Simulation summary

diamond cubic Si (Fd-3m), interstitial Fe, charge +1, spin 3/2, about C3v symmetry, nucleus: Si with 4 Si at 2.35 to 2.36 Å, 4.53 Å from the atom with the most spin, mean of 3 alike; HSE06 (remark: the isotropic part lacks core polarization); isotropic ²⁹Si hyperfine parameter A_iso -2.25 MHz; b(²⁹Si) (A∥ = a + 2b) -0.31 MHz
4H-SiC, carbon–phosphorus defect pair (C_i–P_Si), 4H polytype, charge +1, spin 1, on the hexagonal site of Si, about Cs symmetry, nucleus: Si with 4 C at 1.82 to 1.90 Å, 2.56 Å from the atom with the most spin; r²SCAN on HSE06 geometries (remark: the isotropic part lacks core polarization); isotropic ²⁹Si hyperfine parameter A_iso -27.4 MHz; b(²⁹Si) (A∥ = a + 2b) -2.59 MHz